the gas-phase protolysis TiBr3I + HI → TiBr2I2 + HBr by ωB97X-D3(BJ) -> Ti-I distance (new bond in the first product) 2.49 Å, Ti-I Mayer bond order (new bond in the first product) 1.33, Hirshfeld charge on the Ti in the first product 0.24 e, H-Br distance (new bond in the second product) 1.42 Å, H-Br Mayer bond order (new bond in the second product) 0.99